Calculations on CaMnSb3 (space group Pbcm) with r2SCAN yield an electrons per atom (filled shells, Mn 3d) of 5.6, a band centre from the Fermi level (filled shells, Mn 3d) of -3.21 eV, an electrons per atom (filled shells, Sb 5s) of 1.8, a band centre from the Fermi level (filled shells, Sb 5s) of -9.32 eV, an electrons per atom (filled shells, Sb 5p) of 3.8 and a band centre from the Fermi level (filled shells, Sb 5p) of -2.79 eV.